Q: What does PBEsol+D3 give for a neutral In vacancy defect (site 6 of 6) in AsIn6N5 in P3m1, No. 156 (36-atom cell, from the pure elements) (remark: doubtful: it includes the strain energy of another functional's geometry)?
A: The defect formation energy is 5.09 eV.

Q: What does HSE06 give for the Ga4La9(001) surface in I4/m, No. 87 (7.6 Å film) (remark: doubtful: it includes the strain energy of another functional's geometry)?
A: The surface energy γ is 0.86 J/m^2.